The point defect Ga$_\text{C}$ (site 2 of 2) in C1 Si7 (Cm) (1 in 4) was studied in DFT-r2SCAN, where its lattice parameter along the a axis equals 13.84 angstrom, its b-axis length equals 3.682 angstrom, its c equals 12.77 angstrom, its mean dopant–neighbour distance over the 4 closest atoms equals 2.369 angstrom and its per-atom volume change ΔV/V$_0$ equals 4.185 %. Within DFT-PBEsol, the (11-20) surface of AcCuF6 (R-3m) (3.6 Å film) is found to have a largest atomic spin magnetic moment of 1.054 μ_B. Within DFT-HSE06, the (001) surface of LaPd2Au (Pmma) (13.7 Å film) is found to have a work function Φ of 3.77 eV. Sr substituting for Rb (site 2 of 2) in CsRb4I5 (R-3m) (1 in 12) was studied in DFT (LDA) (remark: doubtful), where its total magnetization of the cell equals 0.476 μ_B and its largest atomic spin magnetic moment equals 0.034 μ_B. Mg4In3Ga (P4/mmm) was studied in DFT-PBEsol, where its density of states within about 0.2 eV of the Fermi energy equals 0.368 states/eV per atom. Within BEEF-vdW, the Co1 Ni2 Se4 (001) surface (C2/m) (10.6 Å film) is found to have a work function Φ of 5.44 eV. The point defect As$_\text{Fe}$ in L12 Fe$_3$Pt (1 in 24) was studied in DFT-r2SCAN (remark: doubtful: the cells may differ in a second way, such as a distortion that only some of them made, so their differences needn't come from the stated change), where its density of states within about 0.4 eV of the Fermi energy equals 0.715 states/eV per atom, its electron spin polarization in an energy window around E$_F$ equals -68.31 %, its total magnetization of the cell equals 71.31 μ_B and its largest atomic spin magnetic moment equals 3.180 μ_B. The point defect Ag$_\text{Cu}$ in Cu2 Mg1 Pd9 (P4/mmm) (1 in 8) was studied in DFT-HSE06, where its density of states within about 0.4 eV of the Fermi energy equals 0.647 states/eV per atom. Within DFT-r2SCAN, the point defect V$_\text{Cd}^{0}$ (site 2 of 4) in Cd6 S1 Se5 (Cmmm) (24-atom cell) is found to have a density of states within about 0.4 eV of the Fermi energy of 0.506 states/eV per atom. Within MACE-MPA-0+D3(BJ) (machine-learned potential), Na2 O2 Sr1 (P-3m1) is found to have a heat of formation of -2.04 eV per atom. Within r2SCAN+rVV10, Cl4 F4 Ge2 Sn1 (C2/m) is found to have a ρ of 3.533 g cm⁻³, a ⟨d$_{NN}$⟩ of 2.100 angstrom, a lattice parameter along the a axis of 9.464 angstrom, a b-axis length of 8.818 angstrom, a c of 5.484 angstrom and a conventional unit-cell parameter β of 98.29 deg. The (100) surface of HgZnSe2 (Pna21) (14.3 Å film) was studied in DFT-r2SCAN, where its electron affinity χ equals 4.68 eV. the Mo3 Ta4 (100) surface (C2/m) (10.1 Å film) was studied in DFT-r2SCAN, where its work function Φ equals 4.13 eV. The point defect Ga$_\text{Al}$ (12-fold site) in Al4 Cu1 Pd1 Y2 (Amm2) (1 in 16) was studied in DFT-r2SCAN, where its density of states within about 0.4 eV of the Fermi energy equals 0.305 states/eV per atom. The point defect V$_\text{Cr}^{0}$ in Cr1 O2 Sn1 (R-3m) (28-atom cell) was studied in DFT-r2SCAN, where its average outward breathing displacement of the defect's nearest neighbours equals 0.264 angstrom and its maximum change in position of a host atom equals 0.270 angstrom. Ge4SSe2Te (Pm) was studied in evGW0@r2SCAN, where its calculated minimum direct band gap equals 1.248 eV. Cr3 Hf2 W1 (R-3m) was studied in DFT-PBEsol, where its density of states within about 0.4 eV of the Fermi energy equals 0.660 states/eV per atom, its isotropic shear modulus μ (Hill approximation) equals 79.56 GPa, its E$_{Hill}$ equals 212.2 GPa, its elastic stiffness c11 equals 313.8 GPa, its elastic stiffness c12 equals 157.0 GPa and its elastic stiffness c13 equals 157.7 GPa. Within DFT (LDA), a (110) film of Cs2LiFeCl6 (about 14 Å thick, with F for the outermost Cl) is found to have an ionization potential (IP) of 5.99 eV. Within rMS-RPBEl, the Cu1 In1 Se3 Sr1 (010) surface (P2$_1$/m) (10.1 Å film) (remark: doubtful: it includes the strain energy of another functional's geometry) is found to have a surface formation energy of 0.30 J m-2. the C5 Ta4 Ti1 (010) surface (Immm) (8.8 Å film) was studied in vdW-DF-C09, where its work function Φ equals 3.63 eV. Within DFT-HSE06, the point defect V$_\text{Sb}^{0}$ (site 1 of 4) in Al5 Ga2 Sb7 (I-4m2) (28-atom cell, from the pure elements) (remark: doubtful: it includes the strain energy of another functional's geometry) is found to have an energy of formation of 3.32 eV. B4 Mg2 Rh5 (Fmmm) was studied in PET-OMAD-S (machine-learned potential), where its heat of formation equals -0.44 eV per atom. The point defect In$_\text{Ag}$ (site 6 of 6) in Ag2 Cu1 (P3m1) (1 in 24) was studied in DFT-PBEsol, where its ΔE$_{sub}$ equals -0.22 eV. The (100) surface of Pb3SnSe4 (I4/mmm) (6.1 Å film) was studied in DFT-HSE06, where its calculated E$_{gap}$ equals 1.66 eV.